r2SCAN meta-GGA gives ZrTaFe2 (P4/mmm) a single-crystal elastic constant C11 of 301 GPa, a single-crystal elastic constant C12 of 107 GPa, a single-crystal elastic constant C13 of 114 GPa, a single-crystal elastic constant C33 of 265 GPa, a single-crystal elastic constant C44 of 47.7 GPa and a single-crystal elastic constant C66 of 54.5 GPa.
r2SCAN meta-GGA gives tetragonal ordered CaPd2Sn1.5Ge0.5 (P-4m2) a bare Drude plasma energy of 5.23 eV, a lowest of the three principal unscreened plasma energies of 3.56 eV, a lowest plasmon frequency of 12.28 eV, a localised surface plasmon Q factor (−ε1/ε2) for 633 nm light of 1.3, a solar energy absorption of an opaque layer of 29 % and a fraction of daylight transmitted by a 10-nm-thick film of 47 %.